First-principles data

Formula, Space group, Case, Theory, Remark, Result
Sr2HgAsSb(110), "Cmc2_1, no. 36", 8.8 Å thick layer, BLYP+D3, -, ionization energy 2.16 eV
Ni6Au2Sn9Pb3, "Pm, no. 6", -, HSE, doubtful: it includes the strain energy of another functional's geometry, formation energy -0.14 eV/atom
HfSnS2Te2, P3m1, "neutral Te vacancy (site 2 of 4), 36-atom cell", HSE06+D3(BJ), -, density of states within about 0.4 eV of the Fermi level 0.306 states/eV per atom
ζ′-Au5Sn, -, "Re_Au center (next to 10 Au and 2 Sn), site fraction 1/20", MS1, doubtful: it includes the strain energy of another functional's geometry, substitution energy 2.46 eV
stannite Cu2ZnGeSe4, "I-42m, no. 121", "Fe_Cu center, site fraction 1/8", r²SCAN+rVV10, -, substitution energy 0.57 eV
Nb4RhPt3, "P4/mmm, no. 123", -, SOGGA, -, density of states within about 0.2 eV of the Fermi level 0.713 states/eV per atom
Ti2Pd9Al, "P4/mmm, no. 123", "Ga_Al center, site fraction 1/4", BEEF-vdW, -, substitution energy 0.50 eV
Sc4AsTe3, I4/mmm, -, DFT-LDA, doubtful: it includes the strain energy of another functional's geometry, formation energy -1.29 eV/atom
tetragonal AgInSe2(110), -, 4.3 Å thick layer, r²SCAN, -, surface energy 0.31 J/m2
ScNi(110), "Pm-3m, no. 221", 17.7 Å thick layer, GGA-PBEsol, -, work function 3.59 eV
Zr5TaGe4, P4/m, "neutral Zr vacancy (6-fold site), 30-atom cell, from the pure elements", PET-MAD-S 1.6 (machine-learned potential), -, formation energy 3.47 eV
AlB3N2P2, "Cm, no. 8", -, HSE06+D3, -, volume 12.5 Å³/atom